Calculations on aluminum vacancy near the Al2O3/Al0.25Ga0.75N(0001) interface (4.1 Å inside Al0.25Ga0.75N from its N-polar (000-1) interface with Al2O3 (interface 2), bonded to 4 N) with r2SCAN (remark: one site in one model; the defect moves or rebonds away from this site; the same calculation in HSE06 missed its lab check) yield a thermodynamic charge transition level ε(+3/0) referenced to the Al0.25Ga0.75N valence band maximum of 0.26 eV.
Calculations on N_O near the interface of the SiO2-capped polar faces of Al0.25Ga0.75N (interface 2 between Al0.25Ga0.75N (N face, (000-1)) and amorphous SiO2, 5.5 Å into the SiO2, 2 Si nearest neighbours) with HSE06 (remark: one site in one model; its depth differs with its charge; this method missed its lab check) yield a thermodynamic charge transition level ε(0/-1) referenced to the Al0.25Ga0.75N valence band maximum of 2.73 eV, a (0/-1) charge transition level below the CBM of Al0.25Ga0.75N of 0.99 eV, a 0/-1 trap level above the valence band edge of amorphous SiO2 of 3.56 eV and a trap level (0/-1) below E_C of a-SiO2 of 3.91 eV.
With HISS, we obtain for substitutional Se replacing the dangling-bond N of the Ga3 back-bonded site near a Si3N4–polar Al0.25Ga0.75N interface (depth 1.0 Å in the Al0.25Ga0.75N, N-polar (000-1) face against Si3N4, interface 2) (remark: one site in one model; the same calculation in HSE06 missed its lab check) a thermodynamic charge transition level ε(+2/+1) referenced to the Al0.25Ga0.75N valence band maximum of 1.31 eV and a thermodynamic charge transition level ε(+1/0) referenced to the Al0.25Ga0.75N valence band maximum of 1.60 eV.
With HSE06, we obtain for a Ga vacancy near the interface of pseudomorphic Al0.25Ga0.75N on GaN(0001) (3.5 Å into the Al0.25Ga0.75N from interface 2, the N face, (000-1), of GaN against Al0.25Ga0.75N, at a site bonded to 4 N) (remark: one site in one model; the defect moves or rebonds away from this site; includes a wider rearrangement of the stack; this method missed its lab check) a thermodynamic charge transition level ε(+3/0) referenced to the Al0.25Ga0.75N valence band maximum of 0.94 eV and a (+3/0) charge transition level below the CBM of Al0.25Ga0.75N of 2.78 eV.